Relaxed structures from a DFT study of Sn on Ga's site at the Ga core of the Frank partial of vacancy type in GaAs (F-43m)

They can include metastable forms and reference structures, such as a clean host or a free molecule. Learned potentials proposed many of the starting structures, and made any amorphous part.

The defect in the dipole's cell (As308Ga307Sn, charge -1), relaxed in r2SCAN:
616
Lattice="21.3215 -21.2769 -1.8854 20.0624 21.2769 1.9412 0 0 16.0337" pbc="T T T"
As 23.972 -11.868 0.05
Ga 26.29 -11.028 0.028
As 26.294 -8.57 0.034
Ga 28.545 -7.605 0.004
As 33.087 -7.475 0.018
Ga 7.862 -6.641 0.043
Ga 35.283 -6.264 0.048
As 28.542 -5.2 0.021
Ga 24.001 -4.531 0.041
As 7.911 -4.171 0.032
Ga 30.586 -3.849 0.035
As 35.309 -3.737 0.037
Ga 10.273 -3.618 -0.032
Ga 3.357 -2.956 0.03
Ga 37.659 -2.849 0.049
As 24.003 -2.1 0.027
Ga 26.275 -1.261 -0.023
As 3.501 -0.47 0.042
As 37.735 -0.352 0.045
As 19.112 -18.338 0.09
Ga 21.496 -17.574 0.093
As 21.586 -15.112 0.072
Ga 23.943 -14.331 0.059
Ga 16.952 -14.092 0.076
As 17.003 -11.629 0.07
Ga 19.348 -10.944 0.064
Ga 12.426 -10.405 0.077
As 19.376 -8.496 0.062
As 12.44 -7.95 0.088
Ga 21.698 -7.752 0.052
Ga 14.808 -7.391 0.058
As 21.703 -5.31 0.052
As 14.838 -4.96 0.059
Ga 17.183 -4.328 0.065
As 17.217 -1.91 0.084
Ga 29.511 -1.696 0.106
Ga 19.526 -1.172 0.059
Ga 12.687 -0.594 0.093
Ga 14.951 2.116 0.216
As 12.595 1.737 0.867
Ga 9.474 7.57 1.787
As 7.36 6.187 1.938
As 14.094 7.651 1.923
As 9.534 10.027 1.875
As 16.31 11.024 1.95
Ga 11.693 11.319 1.904
Ga 27.462 -14.283 2.035
As 27.476 -11.781 2.04
Ga 29.69 -10.619 2.015
As 29.761 -8.159 2.03
Ga 25.15 -7.751 2.041
Ga 31.911 -6.819 2.024
As 25.149 -5.301 2.047
Ga 27.421 -4.393 2.02
As 31.965 -4.319 1.999
As 4.506 -3.836 2.032
Ga 6.893 -3.166 2.035
Ga 34.094 -2.942 2.035
As 27.597 -1.955 1.99
Ga 22.92 -1.241 2.039
As 7.17 -0.653 2.024
As 34.109 -0.304 2.032
Ga 4.815 0.32 2.021
Ga 38.966 0.458 2.05
Ga 31.959 1.044 1.987
As 22.984 1.183 2.044
Ga 25.311 1.929 2.033
As 4.969 2.822 2.009
As 32.179 3.516 2.002
Ga 7.376 3.612 2.016
Ga 34.561 4.05 2.018
As 25.304 4.342 2.023
As 18.536 4.522 2.044
Ga 27.65 4.914 2.021
Ga 20.825 5.301 2.026
As 34.66 6.532 2.011
As 27.724 7.351 2.005
As 20.845 7.741 1.993
Ga 30.101 7.862 2.007
Ga 23.162 8.474 1.998
Ga 16.338 8.582 1.964
As 30.121 10.319 1.999
As 23.188 10.919 1.983
Ga 25.527 11.599 1.989
Ga 18.614 11.865 1.965
As 25.561 14.048 1.978
As 18.641 14.321 1.955
Ga 20.98 15.103 1.966
As 21.051 17.564 1.958
As 22.683 -18.403 2.101
Ga 17.943 -17.486 2.094
As 25.121 -15.142 2.067
As 18.067 -15.006 2.081
Ga 20.427 -14.272 2.078
As 20.481 -11.809 2.068
As 13.544 -11.334 2.07
Ga 22.818 -11.038 2.056
Ga 15.897 -10.715 2.073
As 22.841 -8.582 2.054
As 15.916 -8.266 2.074
As 8.954 -7.569 2.054
Ga 18.263 -7.622 2.067
Ga 11.303 -6.966 2.063
As 18.283 -5.187 2.07
As 11.317 -4.483 2.068
Ga 20.598 -4.457 2.058
Ga 13.725 -4.115 2.065
As 20.633 -2.02 2.056
As 13.687 -1.72 2.072
Ga 16.061 -1.076 2.078
As 16.251 1.314 2.091
Ga 18.519 2.092 2.061
Ga 13.993 5.258 2.128
As 11.569 4.747 2.534
As 12.741 1.498 3.384
As 10.849 6.883 3.663
Ga 12.899 8.276 3.906
As 12.895 10.707 3.922
As 15.154 14.249 3.943
As 17.515 17.6 3.947
As 19.98 20.878 3.948
Ga 26.282 -11.022 4.045
As 26.291 -8.56 4.047
As 12.442 -7.939 4.045
Ga 28.525 -7.547 4.027
As 33.082 -7.475 4.043
As 28.556 -5.144 4.037
Ga 23.992 -4.532 4.05
Ga 30.712 -3.928 4.034
As 35.304 -3.734 4.049
Ga 3.357 -2.959 4.028
Sn 29.503 -1.641 4.028
As 3.506 -0.474 4
Ga 1.17 0.4 3.995
Ga 35.382 0.522 4.036
As 30.699 0.648 4.045
As 26.415 1.112 4.041
Ga 21.858 2.018 4.049
Ga 15.037 2.11 4.027
As 8.553 2.616 4.044
As 35.625 3.057 4.032
Ga 3.751 3.657 3.995
As 28.738 4.106 4.047
As 21.913 4.452 4.037
Ga 31.128 4.475 4.038
Ga 24.226 5.179 4.042
Ga 17.431 5.345 4.046
As 31.21 6.936 4.017
Ga 33.574 7.483 4.019
As 24.273 7.612 4.001
As 17.439 7.778 3.987
Ga 26.612 8.266 3.989
Ga 19.736 8.584 3.998
As 26.641 10.702 3.987
As 19.75 11.033 3.976
Ga 29.013 11.247 4
Ga 15.132 11.77 3.952
Ga 22.076 11.793 3.984
As 22.122 14.251 3.973
Ga 24.474 14.967 3.983
Ga 17.47 15.13 3.956
Ga 19.879 18.401 3.957
As 19.114 -18.338 4.102
Ga 21.499 -17.578 4.106
As 21.585 -15.114 4.085
Ga 23.941 -14.333 4.075
Ga 16.95 -14.098 4.083
As 23.967 -11.868 4.063
As 17.002 -11.636 4.075
Ga 19.347 -10.947 4.072
Ga 12.432 -10.393 4.06
As 19.374 -8.5 4.069
Ga 21.696 -7.757 4.06
Ga 14.806 -7.371 4.084
Ga 7.856 -6.638 4.059
Ga 35.28 -6.264 4.057
As 21.698 -5.316 4.061
As 14.828 -4.935 4.093
Ga 17.179 -4.326 4.076
As 7.897 -4.165 4.063
Ga 37.655 -2.846 4.062
As 23.978 -2.103 4.055
As 17.214 -1.907 4.065
Ga 26.257 -1.283 4.054
Ga 19.522 -1.167 4.055
Ga 12.696 -0.786 4.133
As 37.731 -0.349 4.053
Ga 8.244 0.115 4.147
As 19.556 1.264 4.091
As 15.169 4.503 4.088
Ga 10.264 -3.643 4.175
Ga 11.027 3.094 4.248
As 10.343 -1.224 4.814
Ga 28.639 1.806 4.798
Ga 9.561 7.331 5.788
As 9.601 9.877 5.833
As 7.349 6.151 5.901
As 13.995 7.522 5.939
Ga 11.692 11.307 5.926
Ga 27.496 -14.304 6.048
As 27.49 -11.797 6.037
Ga 29.72 -10.662 5.957
As 29.773 -8.187 6.004
As 25.149 -5.297 6.05
As 4.47 -3.851 6.041
Ga 4.666 0.342 6.029
As 22.945 1.174 6.05
Ga 25.243 1.891 6.034
As 4.952 2.824 5.999
As 32.178 3.451 6.05
Ga 7.375 3.604 6.017
Ga 34.547 4.04 6.039
As 25.343 4.326 6.029
Ga 27.673 5.047 6.029
Ga 20.809 5.29 6.042
As 34.657 6.523 6.027
As 27.71 7.447 6.015
As 20.857 7.733 5.999
Ga 30.104 7.881 6.015
Ga 16.25 8.515 5.981
Ga 23.171 8.474 6.003
As 30.128 10.334 6.007
As 23.189 10.917 5.989
As 16.284 10.979 5.962
Ga 25.532 11.58 5.997
Ga 18.592 11.843 5.975
As 25.561 14.034 5.99
As 18.63 14.306 5.964
Ga 20.972 15.096 5.972
As 21.049 17.559 5.962
As 22.695 -18.402 6.114
Ga 17.942 -17.486 6.104
As 25.139 -15.143 6.076
As 18.063 -15.006 6.09
Ga 20.422 -14.272 6.086
As 20.478 -11.809 6.077
As 13.533 -11.315 6.078
Ga 22.814 -11.036 6.067
Ga 15.894 -10.729 6.079
As 22.839 -8.58 6.064
As 15.917 -8.285 6.076
Ga 25.147 -7.747 6.051
As 8.969 -7.575 6.061
Ga 18.261 -7.628 6.075
Ga 11.353 -7.093 6.077
Ga 31.907 -6.813 6.054
As 18.279 -5.195 6.077
As 11.404 -4.665 6.083
Ga 20.592 -4.464 6.067
Ga 27.421 -4.388 6.053
As 31.959 -4.31 6.078
Ga 13.738 -4.011 6.1
Ga 6.835 -3.166 6.063
Ga 34.106 -2.957 6.064
As 20.6 -2.029 6.073
As 27.612 -1.953 6.096
As 13.839 -1.567 6.142
Ga 22.891 -1.251 6.064
Ga 16.186 -1.033 6.089
As 6.921 -0.636 6.082
As 34.171 -0.333 6.057
Ga 38.974 0.456 6.06
Ga 32.021 0.93 6.085
As 16.051 1.369 6.133
Ga 18.385 2.108 6.08
As 18.507 4.534 6.071
Ga 13.896 5.074 6.073
As 12.107 3.431 6.382
As 10.371 -1.187 7.34
Ga 28.629 1.789 7.279
As 10.706 6.862 7.844
Ga 12.832 8.199 7.937
As 12.879 10.659 7.937
Ga 26.291 -11.028 8.046
As 26.293 -8.571 8.048
Ga 28.545 -7.605 8.028
As 28.543 -5.201 8.04
As 7.911 -4.17 8.048
Ga 30.587 -3.848 8.048
Ga 10.274 -3.617 7.984
Ga 3.357 -2.955 8.047
Ga 29.508 -1.698 7.995
Ga 8.327 0.212 7.963
Ga 1.168 0.401 8.036
As 30.573 0.484 8.028
As 26.399 1.123 8.037
As 8.585 2.822 8.043
As 35.628 3.048 8.042
Ga 3.771 3.657 8.005
As 28.737 4.097 8.012
As 21.921 4.45 8.041
Ga 31.122 4.489 8.033
Ga 24.23 5.181 8.015
As 31.205 6.946 8.023
Ga 33.568 7.496 8.026
As 24.27 7.614 8.013
As 17.447 7.779 7.982
Ga 26.61 8.265 8.035
Ga 19.741 8.582 7.992
As 26.637 10.7 8.013
As 19.75 11.03 7.98
Ga 29.007 11.245 8.01
Ga 15.112 11.756 7.958
Ga 22.074 11.789 7.989
As 15.148 14.243 7.952
As 22.112 14.245 7.98
Ga 24.46 14.956 7.987
Ga 17.467 15.129 7.964
As 17.517 17.601 7.957
Ga 19.886 18.404 7.965
As 20.006 20.882 7.956
As 19.113 -18.339 8.109
Ga 21.497 -17.575 8.111
As 21.586 -15.112 8.089
Ga 23.943 -14.331 8.077
Ga 16.945 -14.1 8.094
As 23.972 -11.868 8.067
As 16.999 -11.635 8.087
Ga 19.345 -10.947 8.081
Ga 12.425 -10.404 8.094
As 19.374 -8.499 8.079
As 12.44 -7.949 8.106
Ga 21.696 -7.754 8.069
As 33.085 -7.473 8.062
Ga 14.808 -7.391 8.076
Ga 7.862 -6.64 8.059
Ga 35.282 -6.264 8.071
As 21.701 -5.312 8.07
As 14.838 -4.96 8.078
Ga 23.998 -4.531 8.058
Ga 17.183 -4.329 8.085
As 35.308 -3.736 8.076
Ga 37.658 -2.849 8.077
As 23.991 -2.1 8.071
As 17.216 -1.91 8.11
Ga 26.264 -1.269 8.083
Ga 19.526 -1.172 8.095
Ga 12.688 -0.593 8.109
As 3.502 -0.47 8.059
As 37.735 -0.352 8.069
Ga 35.387 0.513 8.07
As 19.564 1.259 8.053
Ga 21.865 2.016 8.056
As 15.109 4.52 8.117
Ga 17.385 5.349 8.079
Ga 14.949 2.117 8.232
Ga 10.728 4.357 8.156
As 12.594 1.738 8.884
Ga 9.476 7.57 9.805
As 14.094 7.651 9.941
As 9.535 10.026 9.893
Ga 11.693 11.32 9.937
Ga 29.691 -10.621 10.033
As 29.766 -8.162 10.05
Ga 27.428 -4.377 10.039
As 4.507 -3.836 10.048
As 27.729 -1.946 10.034
As 7.172 -0.653 10.04
Ga 4.816 0.32 10.037
Ga 31.883 0.991 10.049
Ga 25.306 1.944 10.044
As 4.97 2.822 10.026
As 32.162 3.475 10.043
Ga 7.376 3.611 10.033
Ga 34.544 4.032 10.042
As 25.301 4.353 10.042
Ga 27.65 4.911 10.036
Ga 20.823 5.304 10.042
As 7.361 6.187 9.955
As 34.652 6.519 10.03
As 27.724 7.349 10.022
As 20.845 7.743 10.009
Ga 30.099 7.867 10.028
Ga 23.16 8.476 10.012
Ga 16.337 8.582 9.98
As 30.12 10.323 10.018
As 23.188 10.92 9.998
As 16.31 11.024 9.967
Ga 25.527 11.6 10.006
Ga 18.614 11.865 9.981
As 25.562 14.049 9.994
As 18.641 14.322 9.971
Ga 20.98 15.103 9.983
As 21.051 17.564 9.975
As 22.685 -18.404 10.118
Ga 17.941 -17.488 10.111
As 25.121 -15.143 10.083
As 18.064 -15.009 10.097
Ga 20.425 -14.273 10.094
Ga 27.462 -14.283 10.052
As 20.481 -11.809 10.084
As 27.476 -11.782 10.057
As 13.544 -11.336 10.087
Ga 22.817 -11.037 10.073
Ga 15.896 -10.716 10.09
As 22.843 -8.58 10.07
As 15.917 -8.266 10.091
Ga 25.154 -7.75 10.055
As 8.953 -7.566 10.071
Ga 18.264 -7.622 10.084
Ga 11.303 -6.965 10.08
Ga 31.9 -6.785 10.06
As 25.158 -5.299 10.055
As 18.287 -5.187 10.088
As 11.316 -4.482 10.086
Ga 20.602 -4.454 10.078
As 31.91 -4.278 10.052
Ga 13.724 -4.115 10.083
Ga 6.893 -3.166 10.051
Ga 34.068 -2.936 10.066
As 20.642 -2.017 10.092
As 13.682 -1.72 10.09
Ga 22.937 -1.243 10.086
Ga 16.055 -1.075 10.097
As 34.083 -0.304 10.058
Ga 38.967 0.457 10.071
As 22.986 1.184 10.064
As 16.25 1.315 10.107
Ga 18.518 2.094 10.077
As 18.534 4.524 10.06
Ga 13.992 5.258 10.144
As 11.569 4.745 10.549
As 12.74 1.498 11.4
As 10.85 6.881 11.682
Ga 12.9 8.272 11.926
As 12.9 10.702 11.946
Ga 28.52 -7.572 12.044
Ga 3.359 -2.959 12.045
Ga 29.523 -1.7 12.034
As 3.508 -0.475 12.016
Ga 1.173 0.399 12.012
Ga 15.036 2.11 12.043
As 35.623 3.048 12.049
Ga 3.752 3.656 12.012
As 31.208 6.937 12.034
Ga 33.571 7.48 12.036
As 24.27 7.62 12.018
As 17.439 7.779 12.004
Ga 26.612 8.266 12.005
Ga 19.735 8.585 12.015
As 26.64 10.703 12.004
As 19.75 11.034 11.992
Ga 29.011 11.252 12.016
Ga 15.135 11.769 11.97
Ga 22.077 11.793 12
As 15.157 14.247 11.962
As 22.122 14.251 11.989
Ga 24.474 14.967 12
Ga 17.473 15.129 11.974
As 17.518 17.598 11.968
Ga 19.882 18.4 11.976
As 19.982 20.878 11.967
As 19.115 -18.34 12.117
Ga 21.499 -17.579 12.122
As 21.584 -15.115 12.101
Ga 23.94 -14.335 12.091
Ga 16.944 -14.104 12.099
As 23.964 -11.871 12.08
As 17.001 -11.638 12.091
Ga 26.278 -11.028 12.061
Ga 19.347 -10.946 12.089
Ga 12.432 -10.392 12.076
As 26.285 -8.569 12.063
As 19.379 -8.497 12.086
As 12.442 -7.938 12.061
Ga 21.703 -7.751 12.076
As 33.083 -7.471 12.061
Ga 14.806 -7.371 12.1
Ga 7.855 -6.637 12.076
Ga 35.281 -6.263 12.074
As 21.712 -5.307 12.078
As 28.517 -5.177 12.053
As 14.829 -4.934 12.11
Ga 24.015 -4.534 12.065
Ga 17.179 -4.325 12.093
As 7.896 -4.165 12.08
Ga 30.578 -3.861 12.055
As 35.298 -3.735 12.065
Ga 37.65 -2.848 12.079
As 24.08 -2.101 12.07
As 17.207 -1.907 12.083
Ga 19.511 -1.164 12.073
Ga 26.366 -1.244 12.062
Ga 12.692 -0.785 12.15
As 37.724 -0.351 12.07
As 30.556 0.487 12.059
Ga 35.37 0.514 12.053
As 26.404 1.141 12.062
As 19.553 1.267 12.107
Ga 21.856 2.022 12.065
As 8.553 2.616 12.062
As 28.738 4.104 12.063
As 15.169 4.502 12.104
As 21.91 4.456 12.054
Ga 31.125 4.476 12.056
Ga 24.22 5.189 12.058
Ga 17.43 5.346 12.063
Ga 10.263 -3.643 12.192
Ga 8.242 0.115 12.164
Ga 11.028 3.094 12.265
As 10.34 -1.224 12.832
Ga 28.627 1.807 12.82
Ga 9.559 7.331 13.804
As 7.348 6.15 13.919
As 9.602 9.876 13.851
Ga 11.69 11.31 13.943
Ga 29.72 -10.663 13.973
As 29.779 -8.188 14.019
Ga 4.666 0.341 14.047
As 4.952 2.824 14.016
As 32.159 3.412 14.044
Ga 7.375 3.604 14.034
As 25.339 4.337 14.043
Ga 27.672 5.047 14.045
As 34.65 6.512 14.042
As 27.71 7.447 14.03
As 13.998 7.516 13.956
As 20.857 7.735 14.016
Ga 30.102 7.887 14.028
Ga 16.251 8.513 13.998
Ga 23.17 8.476 14.022
As 30.127 10.339 14.022
As 23.189 10.919 14.007
As 16.287 10.976 13.979
Ga 25.532 11.58 14.013
Ga 18.595 11.842 13.992
As 25.561 14.035 14.007
As 18.633 14.305 13.98
Ga 20.974 15.095 13.989
As 21.052 17.558 13.979
As 22.695 -18.402 14.131
Ga 17.942 -17.485 14.117
As 25.138 -15.144 14.092
As 18.064 -15.005 14.106
Ga 20.423 -14.271 14.102
Ga 27.495 -14.304 14.065
As 20.479 -11.808 14.094
As 27.49 -11.797 14.053
As 13.535 -11.314 14.093
Ga 22.815 -11.034 14.084
Ga 15.895 -10.728 14.095
As 22.842 -8.577 14.081
As 15.919 -8.284 14.092
Ga 25.152 -7.746 14.07
As 8.968 -7.576 14.078
Ga 18.263 -7.626 14.091
Ga 11.352 -7.093 14.093
Ga 31.898 -6.781 14.053
As 25.158 -5.296 14.073
As 18.283 -5.193 14.092
As 11.403 -4.665 14.1
Ga 20.598 -4.459 14.081
Ga 27.427 -4.37 14.065
As 31.908 -4.27 14.063
Ga 13.737 -4.011 14.116
As 4.471 -3.851 14.059
Ga 6.835 -3.165 14.081
Ga 34.083 -2.952 14.067
As 20.616 -2.025 14.073
As 27.749 -1.943 14.073
Ga 22.918 -1.254 14.053
Ga 16.179 -1.032 14.104
As 6.921 -0.636 14.1
As 34.145 -0.336 14.065
Ga 38.975 0.455 14.073
Ga 31.946 0.869 14.062
As 22.939 1.172 14.063
As 16.049 1.37 14.15
Ga 25.227 1.907 14.053
Ga 18.383 2.11 14.096
Ga 34.529 4.023 14.05
As 18.506 4.536 14.088
Ga 13.897 5.069 14.091
Ga 20.807 5.293 14.06
As 13.834 -1.567 14.158
As 12.106 3.428 14.401
Ga 28.623 1.799 15.299
As 10.37 -1.188 15.359
As 10.705 6.862 15.86
As 12.883 10.653 15.947
Ga 8.326 0.212 15.981
As 26.393 1.13 16.04
Ga 3.771 3.657 16.021
As 28.736 4.104 16.031
Ga 31.123 4.491 16.021
Ga 24.23 5.181 16.035
As 31.206 6.948 16.029
Ga 33.568 7.497 16.039
As 24.27 7.613 16.031
As 17.448 7.778 16
Ga 12.833 8.194 15.95
Ga 19.742 8.582 16.01
As 26.637 10.7 16.029
As 19.751 11.03 15.999
Ga 29.007 11.245 16.027
Ga 15.114 11.755 15.973
Ga 22.075 11.789 16.008
As 15.151 14.241 15.966
As 22.113 14.244 15.998
Ga 24.461 14.956 16.005
Ga 17.469 15.127 15.979
As 17.521 17.6 15.968
Ga 19.888 18.403 15.98
As 20.007 20.881 15.971
Ga 1.168 0.401 16.051
As 30.563 0.491 16.068
Ga 35.387 0.513 16.07
As 19.562 1.259 16.068
Ga 21.862 2.016 16.071
As 8.585 2.823 16.06
As 35.628 3.048 16.053
As 15.11 4.518 16.135
As 21.921 4.45 16.057
Ga 17.386 5.348 16.097
Ga 26.61 8.265 16.05
Ga 10.726 4.359 16.173
